DFT results

formula & symmetry & theory & remark & mixing energy relative to Pb2HfSnO6 and Pb2ZrSnO6 in the Pmm2 structure [meV atom⁻¹] \\
\hline
orthorhombic Sn2ZrHfPb4O12 & Amm2, No. 38 & DFT (PBEsol) & doubtful: the cell and its end members may not have kept one structure & 0.097 \\